{"formula": "MgHg2Zn3Se6", "sg": "P3m1, #156", "xc": "MACE-MPA-0+D3(BJ) (machine-learned potential)", "compression modulus [GPa]": 54}
{"formula": "cubic K2SiH6", "sg": "Fm-3m, #225", "xc": "PBEsol", "compression modulus [GPa]": 21}